## TiMo2Ru in I4/mmm
r²SCAN results
density ρ: 9.377 g/cc
average distance from each atom to its closest neighbor: 2.675 Å
unit cell dimension a: 4.400 Å
unit cell dimension c: 12.47 Å
mean Mo-site bond distance (CN = 14): 2.870 Å

## Ag2Sn3 in P-3m1
AM05 results
average volume per atom: 24 Å3/atom

## Al4P2AsSb in R3m
r²SCAN+D3(BJ) results
hole effective mass (harmonic mean over directions): 0.285 mₑ

## Sc3In in P63/mmc, at the lattice parameters of Ti3In
PET-OMAD-S (machine-learned potential) results
remark: without LO-TO splitting
highest optical phonon frequency at Γ: 324 cm⁻¹

## Cd3ZnO4 in I4/mmm
GGA-PBEsol results
average volume per atom: 12 Å3/atom

## ZnTe in P42/mnm
r²SCAN results
calculated minimum direct band gap: 1.903 eV
experiment: ZnTe (cubic, F-43m): band gap 2.28 eV (300 K, direct)

## Ba2Zn2As2O in I4/mmm
MACE-MPA-0 (machine-learned potential) results
C44: 17.34 GPa
ν_VRH: 0.260
polycrystalline longitudinal elastic wave velocity v_l: 3.179 km/s
S-wave velocity of the polycrystalline material: 1.809 km/s
elastic Debye temperature θ_D: 208.8 K

## MgScTiCSn in Pmmm, +0.75% uniaxial strain along [010]
HSE03 results
lowest optical phonon frequency at Γ (imaginary shown as negative): 124.5 cm⁻¹

## LaRu2GeP in I4mm, ε_biax = +2% in the (001) plane, all other strains zero
PBEsol+DMFT results
largest long-lived d-shell local moment in the paramagnetic state: 0.055 μ_B
instantaneous d-shell moment (maximum over sites): 1.463 μ_B
QP mass enhancement: 1.071

## LaTi2SnC in P4/mmm
r²SCAN+SOC results
net spin moment: 0.5 μ_B/atom

## V3Al in Pm-3n
HSE12 results
remark: doubtful
net spin moment: 0.5 μ_B/atom

## NiCu2Zn in Fm-3m
HSE results
calculated VBM–CBM gap: 0.0 eV

## Rb3Na3As2 in R-3m
LDA results
max. Γ phonon freq. (computed cell): 289.8 cm⁻¹

## Sn3Si5 in I-42m
GGA-PBEsol results
hole effective mass (harmonic mean over directions): 0.134 mₑ
polycrystalline shear modulus in the Voigt-Reuss-Hill approximation: 42.54 GPa
E_Hill: 105.8 GPa
C11: 110.1 GPa
C12: 47.47 GPa

## Al5AsSb4 in R3m, P = 3 GPa
HSEsol results
average volume per atom: 26 Å3/atom

## B2PAs in I-42d
r²SCAN results
lowest optical phonon frequency at Γ (imaginary shown as negative): 224.3 cm⁻¹
relative permittivity ε_r (electronic contribution, averaged over directions): 9.124
zero-frequency electronic refractive index (directional average): 3.021

## Ni6SiAs in P4/mmm
vdW-DF-C09 results
remark: doubtful: the average over energy may be far from the value at the Fermi level itself, and can even change the other way
near-Fermi-level density of states (DOS, window half-width ≈ 0.2 eV): 0.614 states/eV per atom

## Cd3Zn2STe4 in Cm
r²SCAN results
formation energy from the elements: -0.6 eV per atom

## LaRh2Si2N in I4/mmm, ε_biax = +4.5% in the (100) plane, all other strains zero
HSE results
calculated VBM–CBM gap: 0.0 eV

## MoPt5 in P-62m
OFR2 results
formation energy from the elements: -0.2 eV per atom

## CsRbLi2Hg2S4 in Cmm2
vdW-DF3-opt2 results
m_e*: 0.54 mₑ

## Au3O2 in R-3m
SCAN+rVV10 results
near-Fermi-level density of states (DOS, window half-width ≈ 0.4 eV): 0.367 states/eV per atom

## RbTlPb2Cl6 in R3
r²SCANh results
average volume per atom: 34 Å3/atom

## YGaAl2N4 in Pmm2, uniaxially strained by +3.6% along [010]
MACE-MPA-0+D3(BJ) (machine-learned potential) results
average volume per atom: 12 Å3/atom